Calculated properties

cubic NiAl (space group Pm$\bar{3}$m, #221), unsupported 0.74-nm-thick nanosheet with (111) faces, made, thickness 9 atomic layers, two Al-terminated surfaces, T = 300 K, I ∥ [1$\bar{2}$1] by RPBE on rescaled r2SCAN geometries (remark: not checked against measurements) -> Sharvin conductance per width G$_{Sh}$/W at a Fermi-level offset of -0.2 eV 9.32 G₀/nm, Sharvin conductance per width G$_{Sh}$/W at a Fermi-level offset of -0.1 eV 9.24 G₀/nm, Sharvin conductance per width G$_{Sh}$/W at a Fermi-level offset of +0.1 eV 9.42 G₀/nm, Sharvin conductance per width G$_{Sh}$/W at a Fermi-level offset of +0.2 eV 8.75 G₀/nm
RuAl (space group Pm-3m), free-standing 1.12 nm thick (111) film, 13 atomic layers, both faces Al-terminated, with 6.5 H atoms/nm² adsorbed in an ordered layer on the top face, 300 K, current along [1-21] by RPBE on rescaled r2SCAN geometries (remark: not checked against measurements) -> width-normalized ballistic conductance 11.5 G₀/nm, area-normalized ballistic conductance 0.784 ×10¹⁵ S/m², bulk-normalized ballistic conductance per area 0.589, conductivity ratio σ/σ$_{bulk}$ assuming equal, constant relaxation times 0.313, ballistic conductance relative to the clean film along the same crystal direction 1.09
Os (space group P63/mmc), free-standing 0.47 nm thick (10-10) film, 4 atomic layers, both faces Os-terminated and cut 0.79 Å above the next layer, 300 K, current along [0001] by PBEsol on rescaled r2SCAN geometries (remark: not checked against measurements) -> width-normalized ballistic conductance 10.0 G₀/nm, area-normalized ballistic conductance 1.64 ×10¹⁵ S/m², bulk-normalized ballistic conductance per area 1.13, conductivity ratio σ/σ$_{bulk}$ assuming equal, constant relaxation times 0.757
CoAl (space group Pm-3m), free-standing 1.8 nm thick (110) film, 9 atomic layers, 300 K, current along [1-10] by RPBE on rescaled PBEsol geometries (remark: not checked against measurements) -> Sharvin conductance per width G$_{Sh}$/W at a Fermi-level offset of -0.2 eV 10.8 G₀/nm, Sharvin conductance per width G$_{Sh}$/W at a Fermi-level offset of -0.1 eV 9.27 G₀/nm, Sharvin conductance per width G$_{Sh}$/W at a Fermi-level offset of +0.1 eV 9.60 G₀/nm, Sharvin conductance per width G$_{Sh}$/W at a Fermi-level offset of +0.2 eV 12.7 G₀/nm
Pt (space group Fm-3m), free-standing 1.8 nm thick (110) film, 13 atomic layers, 300 K, current along [1-10] by RPBE on rescaled PBEsol geometries (remark: not checked against measurements) -> Sharvin conductance per width G$_{Sh}$/W at a Fermi-level offset of -0.2 eV 40.2 G₀/nm, Sharvin conductance per width G$_{Sh}$/W at a Fermi-level offset of -0.1 eV 42.8 G₀/nm, Sharvin conductance per width G$_{Sh}$/W at a Fermi-level offset of +0.1 eV 36.3 G₀/nm, Sharvin conductance per width G$_{Sh}$/W at a Fermi-level offset of +0.2 eV 30.6 G₀/nm
cubic W (space group Im$\bar{3}$m, #229), unsupported 0.67-nm-thick nanosheet with (110) faces, made, d = 3 ML, current parallel to [1$\bar{1}$$\bar{1}$], T = 300 K by PBEsol on rescaled r2SCAN geometries (remark: not checked against measurements) -> Sharvin conductance per width G$_{Sh}$/W at a Fermi-level offset of -0.2 eV 14.0 G₀/nm, Sharvin conductance per width G$_{Sh}$/W at a Fermi-level offset of -0.1 eV 13.6 G₀/nm, Sharvin conductance per width G$_{Sh}$/W at a Fermi-level offset of +0.1 eV 12.3 G₀/nm, Sharvin conductance per width G$_{Sh}$/W at a Fermi-level offset of +0.2 eV 12.4 G₀/nm
MoSi2 (space group I4/mmm), free-standing 1.13 nm thick (110) film, 5 atomic layers, with 5.6 O atoms/nm² adsorbed in an ordered layer on the top face, 300 K, current along [1-1-1] by PBEsol on rescaled r2SCAN geometries (remark: not checked against measurements) -> width-normalized ballistic conductance 4.23 G₀/nm, area-normalized ballistic conductance 0.290 ×10¹⁵ S/m², bulk-normalized ballistic conductance per area 1.86, conductivity ratio σ/σ$_{bulk}$ assuming equal, constant relaxation times 1.09, ballistic conductance relative to the clean film along the same crystal direction 0.847
orthorhombic TiSi$_2$ (space group Fddd, #70), unsupported 2.98-nm-thick nanosheet with (001) faces, made, slab of 14 atomic planes at 300 K, current flow parallel to [1$\bar{1}$0], indexed with a shortest and c longest by PBEsol on rescaled r2SCAN geometries (remark: not checked against measurements) -> width-normalized ballistic conductance 18.1 G₀/nm, area-normalized ballistic conductance 0.471 ×10¹⁵ S/m², bulk-normalized ballistic conductance per area 0.755, conductivity ratio σ/σ$_{bulk}$ assuming equal, constant relaxation times 0.561